Calculated properties

crystal & space group & case & method & result \\
\hline
Cu4NH & P-43m & under biaxial strain of +2.4% in the (001) plane & PET-OMat-S (machine-learned potential) & lowest optical phonon at the zone centre (negative if imaginary) 53.18 cm⁻¹ \\
Mo3Ti4N7 & C2/m & - & PET-OMAD-S (machine-learned potential) & lowest optical phonon at the zone centre (negative if imaginary) 120.4 cm⁻¹ \\
NiSi2 (nickel disilicide) & Fm-3m & uniaxial [001] strain of +1.5% & PET-MAD-S 1.6 (machine-learned potential) & lowest optical phonon at the zone centre (negative if imaginary) 308.7 cm⁻¹ \\
TiAl (titanium aluminide) & P-6m2 & under biaxial strain of +1.6% in the (11-20) plane, other dimensions fixed & EAM (force field) & lowest optical phonon at the zone centre (negative if imaginary) 66.47 cm⁻¹ \\
CsAsBr4 & Cmmm & - & LDA & lowest optical phonon at the zone centre (negative if imaginary) -36.63 cm⁻¹ \\
HfSiO4 (hafnium silicate) & I4_1/amd & uniaxial [100] strain of +3.6% & PET-MAD-S 1.6 (machine-learned potential) & lowest optical phonon at the zone centre (negative if imaginary) 148.7 cm⁻¹ \\
ZnTe & F-43m & +1.5% biaxial strain in the (110) plane, other dimensions held & PBEsol & lowest optical phonon at the zone centre (negative if imaginary) 170.3 cm⁻¹ \\
ordered Hf0.25Zr0.75O2 & Pmm2 & under biaxial strain of -0.8% in the (100) plane & PET-MAD-S 1.6+D3(BJ) (machine-learned potential) & lowest optical phonon at the zone centre (negative if imaginary) 70.70 cm⁻¹ \\
ordered InP0.5Sb0.5 & R3m & - & PET-OMat-S (machine-learned potential) & lowest optical phonon at the zone centre (negative if imaginary) 37.70 cm⁻¹ \\
InGaAl2N4 & P-42m & at p = 7.5 GPa & optB86b-vdW & lowest optical phonon at the zone centre (negative if imaginary) 151.2 cm⁻¹ \\
ordered Mg0.5Cd0.5S & R-3m & - & PBE & lowest optical phonon at the zone centre (negative if imaginary) 108.1 cm⁻¹; mean electronic relative permittivity 6.886; long-wavelength refractive index (mean over directions) 2.624 \\
ilmenite-type ZnSnO3 & R-3 & - & PBE & lowest optical phonon at the zone centre (negative if imaginary) 104.5 cm⁻¹ \\